| crystal | space group | system | functional | remark | result |
|---|---|---|---|---|---|
| MoSTe | P3̄m1, no. 164 | Se_S center, substitution level 1/8 | PBE+D3(BJ) | - | substitution energy E_sub 0.4 eV |
| CdTe | - | (110) surface slab, roughly 9 angstroms thick | HSE06@PBE | - | E_vac − E_CBM 3.7 eV |
| NbWSi₄ | Cmmm, no. 65 | (010) slab, 4.0 Å thick | PBE | - | DOS near E_F (about ±0.2 eV) 1.052 states/eV per atom |
| HfZr₂S₆ | P3̄m1, no. 164 | Ti_Hf center, substitution level 1/4 | rev-vdW-DF2 | - | theoretical widest band gap in the vicinity of the Fermi level 0.600 eV; theoretical energy separation between the highest filled and lowest empty states 0.600 eV |
| CrFeB4 | P-6m2 | - | PBEsol | - | DOS near E_F (about ±0.4 eV) 0.471 states/eV per atom |
| ordered Cs₀.₅Rb₀.₅NiCl₃ | P6̄m2, no. 187 | - | PET-OMat-S (machine-learned potential) | - | bulk modulus B 16 GPa |
| In₂GaAl₃P₆ | Cm, no. 8 | neutral V_Al center (site 2 of 2), 36-atom supercell | PBEsol | doubtful: the moment doesn't fit the electron count, so bands are partly filled on this k-mesh | total spin magnetic moment of the cell 1.111 μB; maximum site-projected spin moment 0.416 μB |
| InAlCO | P3m1, no. 156 | (112̄0) slab, 6.8 Å thick | MACE-MPA-0 (machine-learned potential) | - | specific surface energy 0.9 J m⁻² |
| HfPtSi | Pnma, no. 62 | (110) slab, 6.7 Å thick | PBE | doubtful: it includes the strain energy of another functional's geometry | specific surface energy 2.2 J m⁻² |
| PbFCl-type YOCl | - | (100) slab, 3.9 Å thick | PBE | - | mean NN distance 2.404 Å; separation of the film's two opposite outermost atomic planes 2.914 Å; shortest interatomic distance d_min 2.167 Å |
| Ni₃Al₄ | P1̄, no. 2 | neutral Ni_Al center (site 2 of 2), 35-atom cell, Al-rich growth conditions | PBE | - | defect formation energy 2.4 eV |
| NbWMo2S8 | Pmm2 | - | r2SCAN+rVV10 | - | DOS near E_F (about ±0.4 eV) 0.219 states/eV per atom |